At the HSE06+D3(BJ) level, an O vacancy near the interface of amorphous Al2O3 on SnO(001) (2.6 Å into the amorphous Al2O3 from interface 2, at a site bonded to 3 Al) (remark: one site in one model; shallow levels aren't counted; a lower structure may be missing) shows a stable charge with the Fermi level at the VBM of SnO of 2 e and a stable charge with the Fermi level at the CBM of SnO of 0.00 e.